DFT results

Si–N bond-breaking reaction between H3PO4 and Si(NH2)2F-NHSiH3 (silicon nitride in the cluster approximation) under aqueous conditions, microsolvated by 3 extra waters, 1 mol/L etchant, associative route by PBE0-D3(BJ)/SMD//B3LYP-D4 (remark: this method missed its lab check) -> Gibbs free energy of association of the separated reactants into the reactant complex at 25 °C -0.2 kJ/mol, free energy of the Si–O bond-forming transition state TS1 relative to the isolated reactants at 25 °C 7.3 kJ/mol, G(first intermediate, adduct) − G(separated reactants) at 25 °C -37.3 kJ/mol, ΔG(TS2, 2 H transfers) vs. separated reactants at 25 °C -26.7 kJ/mol, relative Gibbs energy of the adduct INT2 (25 °C, separated reactants as zero) -59.9 kJ/mol, G(TS3, Si-O forming) − G(separated reactants) at 25 °C -31.2 kJ/mol
aqueous cleavage of the Si-O bond of SiF3-OPO(OH)2 (a cluster model of phosphosilicate glass) by F⁻, microsolvated by 3 extra waters, 1 mol/L etchant, associative route by ωB97M-V/C-PCM//B3LYP-D4 (remark: this method missed its lab check) -> Gibbs free energy of association of the separated reactants into the reactant complex at 25 °C -38.6 kJ/mol, G(first intermediate, adduct) − G(separated reactants) at 25 °C -51.6 kJ/mol, relative Gibbs energy of TS2 (hydrogen transfer, 25 °C, separated reactants as zero) -40.6 kJ/mol, relative Gibbs energy of the adduct INT2 (25 °C, separated reactants as zero) -58.1 kJ/mol, ΔG‡ of TS3 for Si–F formation with H transfer at 25 °C, measured from the separated reactants -53.1 kJ/mol, Gibbs free energy of the third intermediate (adduct) relative to the separated reactants at 25 °C -83.2 kJ/mol